Simulation summary

At the r2SCAN+U level, In3Cr4F12 (R-3m) shows a max. atomic moment of 3.21 μB, a saturation magnetic polarisation Js of 0.62 T and an energy change from FM to the most stable non-FM ordering of 3 meV per magnetic atom. At the DFT-PBE level, SnS (P4/nmm) shows a total magnetic moment per atom of 0.00 μ_B/atom. At the DFT-r2SCAN level, EuMg(SO4)2 (P-3) shows a formation enthalpy of -2.23 eV atom⁻¹. According to DFT-r2SCAN, TiP2 (Pnma) (remark: metallic, and in good metals electrons carry most of the heat) has a Debye sound velocity of 5.22 km/s, a maximum sound velocity over all directions of 8.60 km/s, a slowest speed of sound in any crystal direction of 3.82 km/s, a polycrystalline acoustic impedance of 33.6 MRayl and a minimum lattice thermal conductivity at 300 K (Cahill model) of 1.28 W m⁻¹ K⁻¹. According to DFT-r2SCAN, Ca2Cr2O5 (Ima2) has a formation enthalpy of -2.69 eV atom⁻¹. At the DFT-r2SCAN level, UO3 (Pnma) shows a bulk modulus B0 of 69 GPa. At the r2SCAN+U+rVV10 level, Mn2WO6 (P6_322) shows a max. atomic moment of 4.30 μB, a saturation magnetic polarisation Js of 0.23 T and an energy change from FM to the most stable non-FM ordering of -8 meV per magnetic atom. According to r2SCAN+rVV10, Mg2MnPBr3 (P3m1) has a total magnetic moment per atom of 0.00 μ_B/atom.